Calculations on In2Al2PAs3 (space group C2/m, No. 12) ((001) biaxial strain, ε = +3.6%) with GGA-PBEsol (remark: without LO-TO splitting) yield a maximum zone-center phonon frequency (no LO-TO splitting) of 252 cm-1.
Calculations on Cu3Rb2KP2 (space group R-3m, No. 166) with r²SCAN (remark: without LO-TO splitting) yield a maximum zone-center phonon frequency (no LO-TO splitting) of 364 cm-1.